Calculated properties

r2SCAN run on AgRhS₂ (space group No. 160) finished: electron occupation of the 4d subshell per silver atom = 9.8, Ag 4d-band center vs. VBM (occupied states) = -3.68 eV, electron occupation of the 4d subshell per rhodium atom = 7.8, Rh 4d-band center vs. VBM (occupied states) = -2.55 eV, electron occupation of the 3p subshell per sulfur atom = 4.5, S 3p-band center vs. VBM (occupied states) = -3.73 eV
r2SCAN run on Y2IrAgC (space group P4/mmm) finished: volume per atom = 19 A^3/atom
r2SCAN run on NiIn₂ (space group No. 70) finished: imaginary dielectric function ε2 (interband only) at 0.5 eV = 102, imaginary dielectric function ε2 (interband only) at 0.75 eV = 69, imaginary dielectric function ε2 (interband only) at 1 eV = 40, imaginary dielectric function ε2 (interband only) at 1.25 eV = 29, imaginary dielectric function ε2 (interband only) at 1.5 eV = 16, imaginary dielectric function ε2 (interband only) at 2 eV = 18
r2SCAN run on BaGaSn (space group No. 194) finished: CIELAB lightness L* = 72, redness (a*) = 1, b* = -3, C*ab = 3